orthorhombic Zr3Ge3N8 (Imm2) by MACE-MPA-0 (machine-learned potential) -> volume per atom 12 Å³/atom
low quartz (silica), uniaxial [1-100] strain of +3% by PBE -> minimum optical phonon frequency ω_min at the Γ point (imaginary modes negative) 95.30 1/cm
zircon (ZrSiO4), uniaxial [110] strain of -4.5% by PBE -> cell parameter a 6.619 Å, cell parameter along the c axis 6.068 Å, D_calc 4.591 g cm⁻³, mean nearest-neighbour distance 1.720 Å, shortest bond length from O to its first coordination sphere 1.637 Å, first-shell O bond distance (max.) 1.637 Å [experiment: unstrained ZrSiO4 (zircon, I41/amd): a = 6.59, c = 5.99 Å, density 4.7 g/cm³ (298 K)]
rhombohedral scandia (R3m) by r²SCAN+rVV10 -> energy difference ΔE with respect to the Pna21 phase 52.34 meV atom⁻¹